Calculated properties

## InGaZnO4 with an amorphous structure, O atom (neighbours Ga at 1.85 Å (which has 4 O), Ga at 1.94 Å (4 O), Zn at 1.96 Å (4 O)), pristine structure from quench run 5, 1 eV line broadening, absolute energy scale set by the measured peak of ZnO
LAK with a full core hole on r2SCAN geometries results
remark: such values missed their lab check; a learned potential made the glass
rising-edge energy at 0.25 Mb in the O K-edge absorption spectrum: 532.19 eV
O K-edge absorption centroid position in the 528–548 eV window: 538.75 eV
oxygen K-edge absorption peak energy (1st of 3 peaks): 535.2 eV
O K-edge absorption peak energy (2nd of 3 peaks): 538.1 eV
energy of the 3rd of 3 peaks in the O K-edge XAS spectrum: 545.9 eV

## a-SiO2 (4.1 OH/nm²), reaction O-[C3H9Si]* + Mo(NtBu)2(NMe2)2 → O-Mo(NtBu)2(NMe2)* + [C3H9Si]NMe2 (Mo(NtBu)2(NMe2)2 = bis(tert-butylimido)bis(dimethylamido)molybdenum) at a full inhibitor layer of (dimethylamino)trimethylsilane (bound by SiMe3(NMe2) + H* → SiC3H9* + C2H7N; 2.8 per nm²), surface cell area 1.45 nm², p = 10 Pa
transition-state theory on r2SCAN+rVV10 results
remark: not checked against measurements; from a constrained structure, not a true saddle; one patch of a glass that a learned potential made; the slab has a lower form; with estimated vibrations
log10 of the first-order pre-exponential factor for reaction of the adsorbed species in s⁻¹ at 250 °C: 7.8
lg(k/s⁻¹) for the reaction starting from the adsorbed state, 250 °C: -15.9

## reaction Ru(acac)2(CO)2(g) + 18 H2O(g) → Ru(s) + 12 CO2(g) + 25 H2(g), acac: acetylacetonate
rev-vdW-DF2 results
remark: this method missed its lab check, putting depositions too far uphill
ΔE_rxn (electronic): 9.39 eV
Gibbs reaction energy at 200 °C, all gases at 1 bar each: -4.68 eV
Gibbs reaction energy at 300 °C, all gases at 1 bar each: -6.66 eV
Gibbs reaction energy at 400 °C, all gases at 1 bar each: -8.70 eV